Calculated properties

indium zinc oxide (amorphous, 5 In per 1 Zn), O atom (bonded to 2 In and 2 Zn; 3.59 Å from the defect) at an O vacancy (charge 0; the missing O was bonded to 2 In and 1 Zn; nearest metals In at 1.2 Å, In at 2.1 Å, Zn at 2.2 Å, Zn at 3.1 Å and In at 3.4 Å) by r²SCAN (remark: not checked against measurements; a learned potential made the glass; with the core hole its sign may differ) → initial-state O 1s binding-energy shift (relative to its element's mean in the defect-free film) 0.19 eV, initial-state O 1s binding-energy shift (relative to the same atom without the defect) 0.09 eV
gallium zinc oxide (amorphous, 1 Ga per 5 Zn), O atom (bonded to 1 Ga and 3 Zn; 2.55 Å from the defect) (the higher in shift of 2 such) at an O vacancy with one H 2.4 Å away (charge -1; as H on metal; the missing O was bonded to 4 Zn; the metals nearest to the vacant site are Zn at 1.6 Å, Zn at 1.6 Å, Zn at 1.8 Å, Zn at 2.3 Å and Zn at 3.2 Å) by r²SCAN (remark: not checked against measurements; a learned potential made the glass; the structure isn't a minimum in HSE06; it may ionize in a larger cell; metals trap two of the electrons, and in HSE06 such forms are almost never as stable as charge +1; without the cell's charged background, about 0.2 eV higher per unit of positive charge; with the core hole its sign may differ) → initial-state O 1s binding-energy shift (relative to its element's mean in the defect-free film) 0.04 eV, initial-state O 1s binding-energy shift (relative to the same atom without the defect) -0.23 eV
amorphous phase of In-Ga-Zn-O with 1:2:1 cation stoichiometry, O atom (bonded to 1 In, 2 Ga and 1 Zn; 3.51 Å from the defect) at an O vacancy holding one H (charge +1; as H on metal; the missing O was bonded to 1 In and 2 Zn; nearest metals Zn at 1.9 Å, In at 1.9 Å, Zn at 1.9 Å, Ga at 3.5 Å and Ga at 3.7 Å) by r²SCAN (remark: not checked against measurements; a learned potential made the glass; includes a lasting rearrangement of the glass; without the cell's charged background, about 0.2 eV higher per unit of positive charge; with the core hole its sign may differ) → initial-state O 1s binding-energy shift (relative to its element's mean in the defect-free film) 0.23 eV, initial-state O 1s binding-energy shift (relative to the same atom without the defect) 0.01 eV
amorphous In-Ga-Zn oxide (In:Ga:Zn = 3:2:1), O atom (bonded to 2 In, 1 Ga and 1 Zn; to 1 In, 1 Ga and 1 Zn without the defect; 2.74 Å from the defect) at interstitial H (charge -1; as H on metal; nearest metals In at 1.8 Å, In at 2.2 Å, Zn at 2.8 Å, In at 3.2 Å and Ga at 3.4 Å) by r²SCAN (remark: not checked against measurements; a learned potential made the glass; usually not the lowest form at this charge; without the cell's charged background, about 0.2 eV higher per unit of positive charge; with the core hole its sign may differ) → initial-state O 1s binding-energy shift (relative to its element's mean in the defect-free film) -0.41 eV, initial-state O 1s binding-energy shift (relative to the same atom without the defect) -0.27 eV
indium zinc oxide (amorphous, 1 In per 5 Zn), O atom (neighbours Zn at 1.98 Å (which has 4 O), Zn at 2.01 Å (4 O), Zn at 2.02 Å (4 O), Zn at 2.14 Å (4 O), Zn at 2.24 Å (4 O); 2.37 Å from the defect) at an O vacancy (charge +2; the missing O was bonded to 4 Zn; nearest metals Zn at 1.7 Å, Zn at 2.4 Å, Zn at 2.7 Å, Zn at 2.9 Å and In at 3.1 Å) by r²SCAN (remark: not checked against measurements; a learned potential made the glass; includes a lasting rearrangement of the glass; without the cell's charged background, about 0.2 eV higher per unit of positive charge; with the core hole its sign may differ) → initial-state O 1s binding-energy shift (relative to its element's mean in the defect-free film) 0.62 eV, initial-state O 1s binding-energy shift (relative to the same atom without the defect) 0.75 eV
amorphous In-Ga-Zn oxide (In:Ga:Zn = 1:4:1), O atom (bonded to 1 Ga and 2 Zn; 2.40 Å from the defect) at an O vacancy (charge 0; the missing O was bonded to 1 In, 1 Ga and 1 Zn; nearest metals In at 2.3 Å, Zn at 2.3 Å, Ga at 2.6 Å, Ga at 2.6 Å and Zn at 3.2 Å) by r²SCAN (remark: not checked against measurements; a learned potential made the glass; it may ionize in a larger cell; includes a lasting rearrangement of the glass; with the core hole its sign may differ) → initial-state O 1s binding-energy shift (relative to its element's mean in the defect-free film) 0.07 eV, initial-state O 1s binding-energy shift (relative to the same atom without the defect) 0.15 eV
indium zinc oxide (amorphous, 1 In per 3 Zn), O atom (bonded to 1 In and 3 Zn; 3.11 Å from the defect) at interstitial H (charge -1; as H on metal; nearest metals In at 1.8 Å, Zn at 2.5 Å, Zn at 2.6 Å, Zn at 2.7 Å and Zn at 3.2 Å) by r²SCAN (remark: not checked against measurements; a learned potential made the glass; usually not the lowest form at this charge; without the cell's charged background, about 0.2 eV higher per unit of positive charge; with the core hole its sign may differ) → initial-state O 1s binding-energy shift (relative to its element's mean in the defect-free film) 0.12 eV, initial-state O 1s binding-energy shift (relative to the same atom without the defect) -0.09 eV
amorphous Ga-Zn oxide (Ga:Zn = 2:1), O atom (of a hydroxyl; neighbours Ga at 1.93 Å (which has 4 O), Ga at 2.15 Å (6 O); H at 0.966 Å; 0.97 Å from the defect) at interstitial H (charge -1; as a hydroxyl; nearest metals Ga at 2.5 Å, Ga at 2.7 Å, Ga at 3.1 Å, Ga at 3.3 Å and Ga at 3.3 Å) by r²SCAN (remark: not checked against measurements; a learned potential made the glass; metals trap two of the electrons; includes a lasting rearrangement of the glass; without the cell's charged background, about 0.2 eV higher per unit of positive charge; with the core hole its sign may differ) → initial-state O 1s binding-energy shift (relative to its element's mean in the defect-free film) 0.23 eV, initial-state O 1s binding-energy shift (relative to the same atom without the defect) -0.70 eV